Compound; Case; Functional; Remark; Log10 of the zero-point-corrected forward rate per second (at 125 °C); Log10 of the zero-point-corrected forward rate per second (at 400 °C)
a Si dangling bond (backed by three O) near the interface of SiO2 on Si0.75Ge0.25(110) strained to Si; 4.3 Å into the amorphous SiO2 from interface 2, total charge 0, reaction: Si-H → bare Si + H on a nearby anion; RPBE + transition-state theory with a kT/h prefactor; "one path at one site in one model; the same calculation in HSE06 missed its lab check"; -29.8; -12.1